Task: estimate the DFT (LDA) result for a Cd substitutional on Tl in thallium hexafluorophosphate in No. 166 (under -1% of biaxial strain in the (0001) plane (on the ordered crystal's own axes), 1 in 4).
Answer: total magnetization of the cell 1 Bohr magnetons and largest local spin magnetic moment μ_spin 0.956 Bohr magnetons

Q: What does DFT-r2SCAN give for a neutral As vacancy (next to 1 Ga and 3 In) in InGaAs2 in R3m (32-atom cell) (remark: doubtful)?
A: The total magnetization of the cell is 0.333 Bohr magnetons and the largest local spin magnetic moment μ_spin is 0.022 Bohr magnetons.

Q: What does DFT-PBE give for a Si substitutional on P in SD-Li2PNO2 (1 in 6)?
A: The total magnetization of the cell is 1 Bohr magnetons and the largest local spin magnetic moment μ_spin is 0.388 Bohr magnetons.

Q: What does PBE+D3(BJ) give for a neutral Li-on-Zn antisite in LiZnP in F-43m (24-atom cell) (remark: doubtful)?
A: The total magnetization of the cell is 0.004 Bohr magnetons and the largest local spin magnetic moment μ_spin is 0.001 Bohr magnetons.

Q: What does r2SCAN+rVV10 give for Ta substituting for Sn in SnSSe in P-3m1 (12.5% Ta) (remark: doubtful: the moment doesn't fit the electron count, so bands are partly filled on this k-mesh)?
A: The total magnetization of the cell is 0.561 Bohr magnetons and the largest local spin magnetic moment μ_spin is 0.182 Bohr magnetons.

Task: estimate the r2SCAN+rVV10 result for Se substituting for Cl in Cs2ClBr in P4/mmm (1 in 8).
Answer: total magnetization of the cell 1 Bohr magnetons and largest local spin magnetic moment μ_spin 0.492 Bohr magnetons

Q: What does HSEsol give for a neutral Si vacancy (site 3 of 4) in GeSi2 in C2/m (72-atom cell) (remark: doubtful)?
A: The total magnetization of the cell is 0.000 Bohr magnetons.

Task: estimate the DFT-HSE06 result for a neutral interstitial H atom in Ba2SbVO6 in No. 123 (30-atom cell).
Answer: total magnetization of the cell 4.999 Bohr magnetons and largest local spin magnetic moment μ_spin 1.519 Bohr magnetons

Task: estimate the DFT-PBE result for an In substitutional on Ge in ilmenite-type zinc metagermanate in No. 148 (1 in 8).
Answer: total magnetization of the cell 1 Bohr magnetons and largest local spin magnetic moment μ_spin 0.081 Bohr magnetons

Task: estimate the DFT-PBE result for a B substitutional on C in rubidium palladium carbide Rb2PdC2 in No. 164 (under -0.75% of biaxial strain in the (0001) plane, 1 in 12) (remark: doubtful).
Answer: total magnetization of the cell 1 Bohr magnetons

Task: estimate the PBE+rVV10L result for a neutral missing C atom (next to 3 Ga and 1 V) in gallium vanadium carbide GaVC2 in No. 160 (28-atom cell) (remark: doubtful: the moment doesn't fit the electron count, so bands are partly filled on this k-mesh).
Answer: total magnetization of the cell 1.556 Bohr magnetons and largest local spin magnetic moment μ_spin 0.979 Bohr magnetons

Task: estimate the DFT-PBE result for a neutral missing Ga atom in scandium zinc gallium oxide ScZnGaO4 in No. 160 (28-atom cell).
Answer: total magnetization of the cell 3 Bohr magnetons and largest local spin magnetic moment μ_spin 0.330 Bohr magnetons

Q: What does DFT-PBEsol give for a Pb substitutional on In in yttrium scandium indium nitride YScInN3 in No. 156 (1 in 4) (remark: doubtful: the moment doesn't fit the electron count, so bands are partly filled on this k-mesh)?
A: The total magnetization of the cell is 0.524 Bohr magnetons and the largest local spin magnetic moment μ_spin is 0.114 Bohr magnetons.

Task: estimate the DFT-PBEsol result for an Al substitutional on Si in Mg2GeSiN4 in No. 4 (1 in 4) (remark: doubtful: the moment doesn't fit the electron count, so bands are partly filled on this k-mesh).
Answer: total magnetization of the cell 0.870 Bohr magnetons and largest local spin magnetic moment μ_spin 0.117 Bohr magnetons

Q: What does vdW-DF-cx give for V substituting for Sn (site 1 of 2) in MgCdSn2O6 in R3 (1 in 8)?
A: The total magnetization of the cell is 0.926 Bohr magnetons and the largest local spin magnetic moment μ_spin is 0.837 Bohr magnetons.

Task: estimate the PW91 result for an Al substitutional on Sn in tin disulfide in No. 141 (1 in 8).
Answer: total magnetization of the cell 0.932 Bohr magnetons and largest local spin magnetic moment μ_spin 0.099 Bohr magnetons

Q: What does rSCAN give for a Se substitutional on N in wurtzite aluminum nitride (under +0.75% of biaxial strain in the (0001) plane, 1 in 18) (remark: doubtful)?
A: The total magnetization of the cell is 0.333 Bohr magnetons and the largest local spin magnetic moment μ_spin is 0.009 Bohr magnetons.

Q: What does DFT (LDA) give for Si substituting for Al (site 2 of 4) in InAl2N3 in P3m1 (1 in 12) (remark: doubtful)?
A: The total magnetization of the cell is 0.000 Bohr magnetons and the largest local spin magnetic moment μ_spin is 0.000 Bohr magnetons.

Task: estimate the DFT-PBE result for a neutral C self-interstitial in SnSi5C6 in No. 5 (36-atom cell).
Answer: total magnetization of the cell 2.002 Bohr magnetons and largest local spin magnetic moment μ_spin 0.260 Bohr magnetons

Q: What does DFT-PBE give for a Sb substitutional on Zn in sodium yttrium zinc nitride NaYZnN2 in No. 107 (1 in 5)?
A: The total magnetization of the cell is 0.970 Bohr magnetons and the largest local spin magnetic moment μ_spin is 0.132 Bohr magnetons.

Q: What does optB86b-vdW give for a neutral missing Ta atom (site 2 of 2) in tantalum manganese sulfide Ta4MnS8 in No. 194 (26-atom cell)?
A: The total magnetization of the cell is 7.961 Bohr magnetons and the largest local spin magnetic moment μ_spin is 3.744 Bohr magnetons.

Task: estimate the DFT-PBE result for Bi substituting for Sn in Ca2SnO4 in Pbam (1 in 4) (remark: doubtful).
Answer: total magnetization of the cell 0.500 Bohr magnetons and largest local spin magnetic moment μ_spin 0.085 Bohr magnetons

Q: What does PBE+D3 give for a neutral F self-interstitial in rutile magnesium fluoride in No. 136 (under -2.4% of biaxial strain in the (001) plane, 24-atom cell)?
A: The total magnetization of the cell is 1 Bohr magnetons and the largest local spin magnetic moment μ_spin is 0.432 Bohr magnetons.

Q: What does r2SCAN+D3(BJ) give for Sn substituting for Bi (next to 6 S) in Bi2Sb2S3Te3 in Cm (1 in 6) (remark: doubtful)?
A: The total magnetization of the cell is 0.333 Bohr magnetons and the largest local spin magnetic moment μ_spin is 0.065 Bohr magnetons.

Task: estimate the DFT-r2SCAN result for a neutral Sn vacancy (site 1 of 3) in SnSiC2 in P3m1 (36-atom cell) (remark: doubtful: the moment doesn't fit the electron count, so bands are partly filled on this k-mesh).
Answer: total magnetization of the cell 3 Bohr magnetons and largest local spin magnetic moment μ_spin 0.380 Bohr magnetons

Q: What does DFT-PBE give for a neutral interstitial Li atom in SnSi4C5 in No. 160 (30-atom cell) (remark: doubtful: the moment doesn't fit the electron count, so bands are partly filled on this k-mesh)?
A: The total magnetization of the cell is 0.628 Bohr magnetons and the largest local spin magnetic moment μ_spin is 0.013 Bohr magnetons.

Task: estimate the PBE+D3(BJ) result for a neutral C vacancy in GeSiC2 in P-4m2 (32-atom cell) (remark: doubtful: the moment doesn't fit the electron count, so bands are partly filled on this k-mesh).
Answer: total magnetization of the cell 0.929 Bohr magnetons and largest local spin magnetic moment μ_spin 0.108 Bohr magnetons

Q: What does DFT-PBE give for a neutral K vacancy (9-fold site) in K3P in P63/mmc (24-atom cell) (remark: doubtful)?
A: The total magnetization of the cell is 0.999 Bohr magnetons.

Q: What does DFT (LDA) give for a neutral missing Si atom in Ge2SiN4 in No. 9 (28-atom cell)?
A: The total magnetization of the cell is 4 Bohr magnetons and the largest local spin magnetic moment μ_spin is 0.760 Bohr magnetons.

Q: What does DFT-PBEsol give for a Sb substitutional on Ti in PZT 50/50 in No. 99 (1 in 4)?
A: The total magnetization of the cell is 0.926 Bohr magnetons and the largest local spin magnetic moment μ_spin is 0.211 Bohr magnetons.

Q: What does DFT-PBE give for a N substitutional on O in normal spinel zinc orthostannate in No. 227 (6.25% N)?
A: The total magnetization of the cell is 1 Bohr magnetons and the largest local spin magnetic moment μ_spin is 0.425 Bohr magnetons.

Task: estimate the LAK result for a N substitutional on O in NaO4I in No. 15 (1 in 16).
Answer: total magnetization of the cell 1 Bohr magnetons and largest local spin magnetic moment μ_spin 0.619 Bohr magnetons